When O vacancy with added F near the amorphous SiO2/amorphous InGaZnO4 interface (model 2) (z = 1.2 Å into amorphous InGaZnO4, with z = 0 at interface 1) is calculated with HSE06 (remark: one site in one model; shallow levels aren't counted), the stable charge across the gap of amorphous InGaZnO4 is 1 e.